Simulation summary

Task: estimate the PET-OMat-S (machine-learned potential) result for La2O2Se (space group P-3m1) (-3% biaxial strain in the (0001) plane) (remark: without LO-TO splitting).
Answer: highest phonon wavenumber at q = 0 (without LO–TO splitting) 377 cm⁻¹

Q: What does PET-MAD-S 1.6 (machine-learned potential) give for Cd<sub>3</sub>Zn<sub>3</sub>S<sub>5</sub>Se (space group Pmm2) (remark: without LO-TO splitting)?
A: The highest phonon wavenumber at q = 0 (without LO–TO splitting) is 282 cm⁻¹.

Q: What does PET-OMat-S (machine-learned potential) give for GdPtHgAg (space group F-43m) (remark: without LO-TO splitting)?
A: The highest phonon wavenumber at q = 0 (without LO–TO splitting) is 119 cm⁻¹.

Q: What does PBE+D3(BJ) give for Hf<sub>2</sub>ZrSSe<sub>5</sub> (space group P3m1) (+0.8% (0001) biaxial strain) (remark: without LO-TO splitting)?
A: The highest phonon wavenumber at q = 0 (without LO–TO splitting) is 308 cm⁻¹.